Computed values

Crystal	Symmetry	System	Theory	Remark	Result
gaseous WOBr3	-	10 Pa in 100 Pa N2	unimolecular rate theory on PBE0-D3(BJ)	the same calculation in ωB97M-V missed its lab check on main-group rates; a ground state's spin is unsure	log10 of an upper bound on the total one-step unimolecular decomposition rate in s⁻¹ (100 °C) -26.2; log10 of an upper bound on the total one-step unimolecular decomposition rate in s⁻¹ (200 °C) -17.5; log10 of an upper bound on the total one-step unimolecular decomposition rate in s⁻¹ (300 °C) -12.0; log10 of an upper bound on the total one-step unimolecular decomposition rate in s⁻¹ (400 °C) -8.3; temperature at which an upper bound on the total one-step unimolecular decomposition rate reaches 0.01 s⁻¹ 705 °C
Al(CH3)3 + TiI4 → Al(CH3)3I + TiI3 reaction with all species adsorbed on Al-terminated Al3Ti(110)	-	-	harmonic transition-state theory on rev-vdW-DF2	this method missed its lab check on barriers; close to its periodic image, so may depend on the cell's size; the path may rise further; a much lower path may exist; only an estimate, as no saddle converged	log10 of the forward rate constant in s⁻¹ (200 °C, per site at unit coverages) -7.2; log10 of the forward rate constant in s⁻¹ (300 °C, per site at unit coverages) -3.7; log10 of the forward rate constant in s⁻¹ (400 °C, per site at unit coverages) -1.3; log10 of the backward rate constant in s⁻¹ (300 °C, per site at unit coverages) -2.8
Ir(111) surface with a 1/4 ML (2×2) oxygen overlayer in fcc hollow sites	-	Cl atom (bonded to Ir of the surface) of reacted SiMe3Cl (split into C3H9Si (on O) and Cl (on Ir)), adsorbed at a surface density of 0.98 × 10¹⁴ per cm²	PBEsol ΔSCF on r²SCAN+rVV10 geometries	its lab check passed, but had no case like this; other products may be lower	core-level Cl 2p3/2 binding energy (from the Fermi level, calibrated to one measured line) 197.21 eV
aqueous cleavage of the Ge-S bond of Ge(OH)3-SGeH3 (a cluster model of sulfur-passivated germanium) by HCl	-	associative route in 1 M pre-associated etchant with 3 extra explicit solvent waters	PBE0-D3(BJ)/SMD//B3LYP-D4	this method missed its lab check; the change with temperature is unreliable	log10 of the Eyring rate per bond in s⁻¹ (80 °C, 1 mol/L of preassociated etchant) 0.7
4H-SiC	-	F_i–Cl_C complex, energetically preferred configuration in each charge state	HSE	not checked against measurements	relaxation volume (charge 0) 19.7 Å³; slope of the formation energy with tensile biaxial strain in the (001) plane (charge 0) -514 meV/%; slope of the formation energy with tensile strain under uniaxial stress along [100] (charge 0, minimum over orientations) -238 meV/%; slope of the formation energy with tensile strain under uniaxial stress along [100] (charge 0, maximum over orientations) -168 meV/%
unsupported (01-12) slab of corundum-type α-Al2O3 (space group R-3c) containing 8 cation layers	-	Miller indices referred to a 4.8 × 4.8 × 13.0 Å cell, NH substituted for O, 1 per 24 Å² surface cell on each side	r²SCAN+rVV10	not checked against measurements; sensitive to the arrangement of H; the k-mesh can miss a band edge	electron affinity (from the bulk band edge, mean of both faces) -0.24 eV
the reaction CH3C(O)CHCHCHCHCH* + O* → CH2C(O)CHCHCHCHCH* + OH* on Mo(110)	-	-	rev-vdW-DF2	not checked against measurements	reaction energy (each species adsorbed separately) 0.53 eV
hydroxylated anatase TiO2(001) with 4.7 μ1-OH per nm²	-	etch step HCl(g) → Cl (on 1 Ti) + H (on 1 O) (HCl splitting its H-Cl bond, starting over Ti and O), in-plane supercell area: 1.28 nm2	ωB97M-V//r²SCAN+rVV10	not checked against measurements; other bonds change too	energy of the same dissociation (from the separated reactants to its lowest product found, which may be bonded otherwise than in the equation) -0.69 eV
single HF molecule on freestanding graphene with a pore formed by removing two fused rings (ten carbons) and capping each of the 8 edge atoms with one H	-	bound by physisorption	r²SCAN+rVV10	-	distance of its centre of mass from the sheet's mid-plane 1.25 Å; lateral distance of its centre of mass from the defect's centre 0.72 Å; angle between the line from the molecule's F to its H and the normal that points away from the sheet 95 degrees; Bader charge of the molecule -0.03 e; shortest distance from the molecule's H to the sheet's C 2.29 Å; shortest distance from the molecule's H to the sheet's H 2.01 Å
gas-phase electron-impact dissociative ionization e + Ni(CO)3(NH3) → Ni(CO)2(NH3)⁺ + CO + 2e	-	-	PBE0-D3(BJ)//ωB97X-D3(BJ)	not checked against measurements; the double hybrid and the other functionals disagree	thermochemical threshold energy at 0 K 7.66 eV
bare Co(0001)	-	tricarbonyl(trimethylenemethane)ruthenium adsorbed on a full inhibitor layer of acetylacetone (enol) (bound by Hacac → C5H7O2* + ½ H2; 2.7 per nm²), 1.47 nm² cell	transition-state theory on r²SCAN+rVV10	not checked against measurements; with estimated vibrations	log10 of the rate constant of molecular desorption in s⁻¹ (150 °C) 12.4
solid Mo(C5H15N2Si)(NtBu)2Br (C5H15N2Si has SMILES CN(C)[N-][Si](C)(C)C)	-	molecular crystal (hypothetical), prototype: W analogue, space group: P21/c, f.u. per primitive cell: 4, disorder: approximated by an ordered model	PBE0-D4//rev-vdW-DF2	the same calculation in rev-vdW-DF2 missed its lab check on differences between like compounds	static sublimation energy (no vibrations) 102.1 kJ/mol; sublimation enthalpy at 298 K (estimated as the static energy minus 2RT) 97.2 kJ/mol; D4 dispersion part of the static sublimation energy 108.8 kJ/mol
polar orthorhombic (Pca21) ZrO2 with Sr on 3.12% of the cation sites and compensating vacancies on 1.56% of the O sites	-	(001) film at -3% biaxial strain, one quasi-random Zr31SrO63 cell, uniform polarization reversal with the polar and spacer layers swapping roles	LDA	the same calculation in r2SCAN+rVV10 missed its lab check; real films switch at far lower fields	intrinsic coercive field from the path's steepest slope (forward) 12.1 MV/cm; intrinsic coercive field from the path's steepest slope (backward) 8.9 MV/cm
rhombohedral ordered PbZr0.5Ti0.5O3	R3m, No. 160	Ta_Ti center	r²SCAN with HSE06 band edges	a further charge may be stable; this method missed its lab check	only stable charge 1 e
lanthanum and cerium co-doped monoclinic HfO2 (P21/c) on 12.5% and 6.25% of cation sites respectively, with 3.12% of O sites vacant for charge compensation	-	0 GPa, Hf26La4Ce2O62 quasirandom supercell, single configuration	r²SCAN+rVV10	-	density 9.316 g/cm³; effective polar phonon frequency 305 cm-1
decomposition of the SiH adsorbate to H and Si adatoms on rhodium (211)	-	-	optB88-vdW//rev-vdW-DF2	not checked against measurements	reaction energy (each species adsorbed separately) -0.33 eV
gas-phase dissociative ionization e⁻ + TiF4(SMe2) → TiF4 + Me2S⁺ + 2 e⁻	-	-	ωB97M-V//ωB97X-D3(BJ)	not checked against measurements	thermochemical threshold energy at 0 K 9.09 eV
gas-phase electron–SnI4 collision process yielding the SnI3⁺ fragment ion, a neutral I atom and 2 free electrons	-	-	ωB97M-V//ωB97X-D3(BJ)	not checked against measurements	thermochemical threshold energy at 0 K 9.94 eV
hcp Re	-	-	RPBE + Boltzmann transport with electron-phonon scattering	the same calculation in r2SCAN missed its lab check on Hall coefficients for a constant mean free path; the lattice has imaginary phonons at 295 K in one or more functionals	ordinary weak-field Hall coefficient at 295 K (negative if electron-like) (field along a) 2.04 ×10⁻¹⁰ m³/C; ordinary weak-field Hall coefficient at 295 K (negative if electron-like) (field along c) 2.52 ×10⁻¹⁰ m³/C; ordinary weak-field Hall coefficient at 295 K (negative if electron-like) (averaged over directions) 2.20 ×10⁻¹⁰ m³/C; phonon-limited Hall mobility at 295 K (from the means over directions) 15 cm²/(V s)
hexagonal zinc oxide (ZnO)	P63mc, No. 186	wurtzite, (10-11)[-12-10] shear, all other stress components relaxed	r²SCAN	-	shortest Zn-O distance (among the unstrained crystal's neighbours, at the highest stress) 1.98 Å; longest Zn-O distance (among the unstrained crystal's neighbours, at the highest stress) 2.00 Å
IrAl	Pm-3m	Mo on Ir's site at the antiphase boundary on (110), with a shift of 1/2[1-11], after sliding sideways from the ideal structure	r²SCAN	not checked against measurements; the reference site may not be converged; the guest's magnetic state differs between sites	segregation energy (on the site nearest the fault plane, negative if bound) 0.525 eV
the gas-phase dissociative electron attachment e⁻ + HfF(NH2) → HfF⁻ + NH2	-	-	ωB97M-V//ωB97X-D3(BJ)	not checked against measurements; the spin-orbit correction may lower a closed shell slightly too much	thermochemical threshold energy at 0 K 4.39 eV
the aqueous cleavage of the Al-O bond of [Al(OH)3-OSi(OH)3]⁻ (a cluster model of a silicate of Al) by H2O2 (keeping its O-O bond)	-	3 further explicit waters, etchant at 1 mol/L, a path on which the metal first binds the new group	LC-ωPBE-D3(BJ)/SMD//B3LYP-D4	this method missed its lab check; in ωB97M-V/SMD it lies below a neighboring minimum, so is no barrier from that side; includes the metal's uptake of water; the metal may hold too few waters; forms with a further bridge, which can be much lower, were left out	Gibbs energy of the third transition state relative to the separated reactants (Al-O breaks, 25 °C) 56.6 kJ/mol
reaction HfF4(AsH3)(g) + e⁻ → HfF4⁻(g) + AsH3(g)	-	-	PBE0-D3(BJ)//ωB97X-D3(BJ)	not checked against measurements	thermochemical threshold energy at 0 K -0.10 eV